| formula | system | theory | remark | core-level Hf 4f7/2 binding-energy shift (relative to Hf bonded to O and 11 C in gaseous Hf(MeCp)2Me(OMe), after adding the adsorbate-free surface's work function) [eV] |
|---|---|---|---|---|
| clean Ru(0001) | Hf atom (in C13H17HfO; bonded to O and 10 C, and to 2 Ru of the surface) of reacted Hf(MeCp)2Me(OMe) (split into C13H17HfO (on Ru) and CH3 (on Ru)), θ = 0.63 nm⁻² | RPBE ΔSCF on r2SCAN+rVV10 geometries | not checked against measurements; other products may be lower; less sure for a transition metal in a compound | -0.10 |